First-principles data

HSE06+D3(BJ) run on Sn5S9Se (P3m1), Ge substituting for Sn (site 5 of 5), 1 in 15 finished: ΔE_sub = 0.88 eV
RS-DDH run on rhombohedral Cl6 K2 Na1 Sb1 (R3, rhombohedral), neutral Sb on the Cl site (site 1 of 2), 30 atoms per supercell finished: calculated widest gap in the density of states around EF = 3.348 eV, calculated energy gap between occupied and unoccupied states = 3.348 eV
DFT-r2SCAN run on orthorhombic O5 Ta2 (Cmmm, orthorhombic), Zr-on-Ta substitution, site fraction 1/8 finished: lattice parameter a = 3.866 Å, b-axis length = 13.14 Å, c-axis lattice parameter = 3.882 Å, average distance from the dopant site to its 6 nearest neighbors = 2.088 Å, relative change in volume per atom = 1.598 %
DFT-HSE06 run on Pb7SSe2Te4 (P1), neutral Pb vacancy (site 1 of 7), 28-atom cell finished: calculated widest gap in the density of states around EF = 0.842 eV, calculated energy gap between occupied and unoccupied states = 0.000 eV
DFT-r2SCAN run on Sc2Mn3Zn4 (Fmmm) finished: lattice parameter a = 4.762 Å, b-axis length = 8.352 Å, c-axis lattice parameter = 12.93 Å, mass per unit volume = 6.667 g/cm3, average nearest-neighbour interatomic distance = 2.548 Å, average bond length from Zn to its 13 closest atoms = 2.812 Å
DFT-PBEsol run on cubic Mg6 N1 Si2(111) (Fm-3m, cubic), 14.6 Å thick layer finished: D(E) averaged from about 0.2 eV below to about 0.2 eV above EF = 0.243 states/eV per atom
HISS run on Ir1 Ni4, (100) surface slab, thickness ≈ 8 Å, indexed as {310} in the underlying cubic cell, Pt substituted for the outermost Ni finished: magnetization M = 0.94 μ_B/atom
WC run on tetragonal In1 Ru2 Ta1 (P4/mmm, tetragonal), Tl-on-In substitution, site fraction 1/8 (remark: doubtful: it includes the strain energy of another functional's geometry) finished: ΔE_sub = 1.17 eV
DFT-HSE06 run on orthorhombic O2 Pb1(001) (Pnma, orthorhombic), 11.3 Å thick layer finished: calculated electronic band gap = 1.28 eV [experiment: bulk O2 Pb1 (β, P42/mnm): optical gap 1.7 eV]
r2SCAN+D3(BJ) run on tetragonal Cl2 Cu1 O2 Sr2 (I4/mmm, tetragonal), neutral Sr vacancy, 35 atoms per supercell finished: D(E) averaged from about 0.4 eV below to about 0.4 eV above EF = 0.186 states/eV per atom
optPBE-vdW run on tetragonal ordered Ga₀.₄Al₀.₆N (I4/mmm, tetragonal) finished: volume = 9.0 Å³ per atom
DFT-r2SCAN run on orthorhombic Ca3 Zn4 (Immm, orthorhombic) finished: incompressibility = 35 GPa